{"formula": "dimerized Si0.5Ge0.5(100) (2×1) precovered with one H per dimer atom and loaded with an additional 3.3 HCl per nm²", "case": "recoil ejection of GeH2 from the surface, kick along the outward normal to the group GeH2 as a whole, which has 2 Ge-Ge bonds to the surface and whose Ge lies 3.37 Å below the highest atom, 1.22 nm² cell at 0 K, one trajectory after a recoil of 5.147 eV", "xc": "r2SCAN molecular dynamics", "m(GeH2) within the atomic spheres at t = 249.87 fs [Bohr magnetons]": 0.00, "m(GeH2) within the atomic spheres at t = 304.87 fs [Bohr magnetons]": 0.00, "m(GeH2) within the atomic spheres at t = 355.47 fs [Bohr magnetons]": 0.00, "m(GeH2) within the atomic spheres at t = 406.07 fs [Bohr magnetons]": 0.00}